When Ba6Zn2HgIn3 (No. 71) is calculated with optB88-vdW (remark: doubtful: it includes the strain energy of another functional's geometry), the energy of mixing ΔE_mix (reference states: Ba2ZnIn and Ba2HgIn, both in space group Fm-3m) is 0.032 meV/atom.